Computed values

Compound	Symmetry	Case	Theory	Remark	Result
O8SrV3	#12	-	r2SCAN+U	-	density 3.62 g/cm³; energy above competing phases 10 meV/atom
B2CrNb2	#127	-	DFT-PBEsol	-	density 7.69 g/cm³; energy above competing phases -13 meV/atom; states at Fermi level 0.31 per eV per atom
HgMg2Se4Zn	#121	-	DD-r2SCANH with spin-orbit coupling	-	theoretical band gap 2.40 eV
Cd3Nb(H2PO3)8·4H2O	#1	-	r2SCAN+rVV10	-	bulk modulus 38 GPa
OsScW	#74	-	r2SCAN+rVV10	-	bulk modulus 227 GPa
Au2BaSe4Si	#20	-	r2SCANh	-	formation energy -0.91 eV per atom
Li2CdSiSe4	I-4	(100) surface	r2SCAN+rVV10	about 1.0 eV more on a face of like energy; a learned potential puts a cut that couldn't be used 0.10 J/m² lower	semilocal electron affinity 3.00 eV; semilocal ionisation energy 5.96 eV
Ag2GaInTe4 (101) surface	#82	-	DFT-r2SCAN	-	surface energy 0.30 J/m²